First-principles data

1. triclinic Al₃B₅N₅P₃ (P1), P_Al⁰ (site 3 of 3), 32-atom cell: optB86b-vdW computed maximum gap around the Fermi energy 0.969 eV, computed ε(lowest unoccupied) − ε(highest occupied) 0.969 eV
2. triclinic Zr₃S₅Se (P1), I_Se, 1 in 4: HSE06+D3(BJ) computed maximum gap around the Fermi energy 1.606 eV, computed ε(lowest unoccupied) − ε(highest occupied) 0.000 eV
3. rhombohedral In₃Ga₂AlN₆ (R3), Pb_Ga (site 1 of 2), 1 in 4: HSE06 (remark: doubtful: the moment doesn't fit the electron count, so bands are partly filled on this k-mesh) computed maximum gap around the Fermi energy 0.422 eV, computed ε(lowest unoccupied) − ε(highest occupied) 0.000 eV, M_tot per cell 0.750 μB, maximum local spin moment 0.137 μB
4. monoclinic Ag₂Al₂S₃Se (C2): HSE06 computed maximum gap around the Fermi energy 2.944 eV, computed ε(lowest unoccupied) − ε(highest occupied) 2.944 eV
5. triclinic RbAuS₂O₈ (P-1), Cuᵢ⁰, 36-atom cell: r2SCAN50 (remark: doubtful) computed maximum gap around the Fermi energy 5.213 eV
6. tetragonal InPO₄ (I4₁/amd), v_O⁰, 36-atom cell: HSE06 computed maximum gap around the Fermi energy 3.618 eV, computed ε(lowest unoccupied) − ε(highest occupied) 3.618 eV; vs experiment: undoped InPO4 (Cmcm): band gap 3.8 eV
7. tetragonal Cd₆SSe₂Te₃ (P-4m2), Cd_Te⁰ (site 1 of 2), 24-atom cell: HSE06 (remark: doubtful: the moment doesn't fit the electron count, so bands are partly filled on this k-mesh) computed maximum gap around the Fermi energy 0.455 eV, computed ε(lowest unoccupied) − ε(highest occupied) 0.000 eV, M_tot per cell 1 μB, maximum local spin moment 0.112 μB
8. monoclinic ordered Cs₀.₄Li₀.₆I (C2/m), Te_I (3-fold site), 10% Te: HSE12 computed maximum gap around the Fermi energy 2.663 eV, computed ε(lowest unoccupied) − ε(highest occupied) 1.949 eV, M_tot per cell 1 μB, maximum local spin moment 0.579 μB
9. orthorhombic Al₄CO₄ (Cmc2₁), H_O (site 2 of 3), 1 in 16: r2SCAN+D3(BJ)-ATM computed maximum gap around the Fermi energy 3.912 eV, computed ε(lowest unoccupied) − ε(highest occupied) 0.129 eV
10. monoclinic ordered Sn₀.₅Ge₀.₅Se₂ (Pc), Se_Sn⁰, 36-atom cell: r2SCAN+D3(BJ) computed maximum gap around the Fermi energy 1.370 eV, computed ε(lowest unoccupied) − ε(highest occupied) 1.370 eV
11. trigonal K₃V₅O₁₄ (P31m): evGW@r2SCAN computed maximum gap around the Fermi energy 4.842 eV, computed ε(lowest unoccupied) − ε(highest occupied) 4.842 eV
12. Ge8S3SeTe4 (P1): PBEsol computed maximum gap around the Fermi energy 0.357 eV, computed ε(lowest unoccupied) − ε(highest occupied) 0.357 eV
13. orthorhombic Y₃Sc₂In₂N₇ (Imm2), Oᵢ⁰, 28-atom cell: TASK computed maximum gap around the Fermi energy 2.148 eV, computed ε(lowest unoccupied) − ε(highest occupied) 2.148 eV
14. beta-Y₂Si₂O₇, Pb_Si, 1 in 6: HSE06 computed maximum gap around the Fermi energy 4.749 eV, computed ε(lowest unoccupied) − ε(highest occupied) 4.749 eV
15. rhombohedral Sc₂Se₃ (R-3m), Br_Se (6-fold site), 1 in 21: HSE06+D3(BJ) computed maximum gap around the Fermi energy 2.074 eV, computed ε(lowest unoccupied) − ε(highest occupied) 0.000 eV; vs experiment: undoped Sc2Se3 (Fddd): band gap 2.13 eV
16. tetragonal ScGe₂TaO₈ (I-4m2): PBEsol computed maximum gap around the Fermi energy 3.849 eV, computed ε(lowest unoccupied) − ε(highest occupied) 3.849 eV
17. tetragonal Tl₃CoCl₅ (I4/mcm), Cd_Tl (8-fold site), 1 in 12: PBEsol (remark: doubtful: it relaxed to a cell whose proportions differ from the given one's by over 8%) computed maximum gap around the Fermi energy 0.423 eV, computed ε(lowest unoccupied) − ε(highest occupied) 0.000 eV
18. thortveitite-type Sc₂Ge₂O₇, Cu_Ge, 1 in 8: r2SCAN+rVV10 computed maximum gap around the Fermi energy 3.391 eV, computed ε(lowest unoccupied) − ε(highest occupied) 0.905 eV
19. monoclinic Cd₂Zn₂Se₃Te (Pm), Te_Cd⁰ (site 3 of 4), 32-atom cell: HSE06 computed maximum gap around the Fermi energy 0.388 eV, computed ε(lowest unoccupied) − ε(highest occupied) 0.000 eV
20. triclinic In₇GaSe₆S₂ (P1), v_Se⁰ (site 3 of 6), 32-atom cell: r2SCAN+D3(BJ) computed maximum gap around the Fermi energy 0.664 eV, computed ε(lowest unoccupied) − ε(highest occupied) 0.664 eV
21. CaMn2NAs (Cmcm): B3LYP computed maximum gap around the Fermi energy 1.867 eV, computed ε(lowest unoccupied) − ε(highest occupied) 1.867 eV, maximum local spin moment 3.504 μB
22. trigonal Ga₄Al₄Te₃Se₅ (P3m1), Sb_Se (site 2 of 5), 1 in 20: HSE06+D3(BJ) computed maximum gap around the Fermi energy 1.000 eV, computed ε(lowest unoccupied) − ε(highest occupied) 0.198 eV, M_tot per cell 1 μB, maximum local spin moment 0.312 μB
23. monoclinic Li₄NbFe₃O₁₂ (P2), v_Fe⁰ (site 2 of 3), 40-atom cell: HSE06 (remark: not the ground state; doubtful) computed maximum gap around the Fermi energy 0.435 eV
24. monoclinic Sr₃MoO₆ (P2₁/c), P_O (site 3 of 3), 1 in 24: HSE06 computed maximum gap around the Fermi energy 1.468 eV, computed ε(lowest unoccupied) − ε(highest occupied) 1.468 eV, M_tot per cell 1 μB, maximum local spin moment 0.564 μB